Crystal  Symmetry  System  Theory  Lowest q = 0 optical phonon frequency ν$_{opt}$ (minus sign if imaginary) [cm^-1]  Mean electronic dielectric constant ε$_{∞}$  n$_{avg}$ (long-wavelength limit, mean over directions)
CsK$_{2}$ScP$_{2}$O$_{8}$  P-3m1  uniaxial [11-20] strain of +1.2%  DFT (PBEsol)  57.29  3.068  1.752